| Crystal | Symmetry | Functional | Remark | Magnetic moment per atom [μ_B/atom] |
|---|---|---|---|---|
| Rb2Pb2O3 | I213 | HSE06 | - | 0.00 |
| orthorhombic Bi3RhMn | Cmmm | r²SCAN+rVV10 | - | 0.00 |
| tetragonal BeMgSe2 | I-42d | HSE06 | - | 0.00 |
| tetragonal Pb2TeSe | I41/amd | r²SCAN+rVV10 | - | 0.00 |
| Ba2Sr4PbFe4O10Cl6 | P4/mmm | r²SCAN+U | - | 0.00 |
| triclinic TiAlBO5 | P-1 | r²SCAN+U | - | 0.00 |
| orthorhombic GeClF | Pnma | r2SCAN | - | 0.00 |
| Sr4PtBi2 | I-42d | r2SCAN | - | 0.00 |
| tetragonal PaThSbTe | P4/nmm | r2SCAN | - | 0.00 |
| monoclinic EuBaF4 | P21/m | r2SCAN | the magnetic order is undecided | 1.17 |
| TiV2O6 | Pnnm | r²SCAN+U | - | 0.00 |
| rhombohedral IrKTe2 | R-3m | r2SCAN | - | 0.00 |